Calculated properties

| compound | space group | case | functional | remark | conduction-band effective mass [mₑ] |
|---|---|---|---|---|---|
| magnesium cadmium zinc telluride (MgCdZn2Te4) | P-4m2 | - | SCAN | - | 0.12 |
| indium chloride (In5Cl9) | R-3c | biaxial ε_∥ = -1.2%, (0001) plane | LAK | - | 0.76 |
| WMoO6 | P4cc | -0.5% biaxial strain in the (001) plane | DFT-PBEsol | doubtful: the result may have an error that comes from the set-up or the analysis | 0.26 |
| CdVBiO6 | P-1 | - | DFT (LDA) | - | 1.02 |
| ordered Cd0.75Zn0.25S | Pm | in the unit cell of Cd3ZnSe4 | DFT (LDA) | - | 0.08 |
| Sb2AsPS8 | - | 2D sheet | DFT-r2SCAN | - | 0.56 |
| indium gallium aluminum nitride (In6GaAlN8) | P3m1 | [0001] axis strained by -4.5%, remaining dimensions unchanged | PBE+D4 | - | 0.08 |
| SnGe3S2Se2 | Pm | uniaxial strain ε = +1.2% along [010] | rev-vdW-DF2 | - | 0.23 |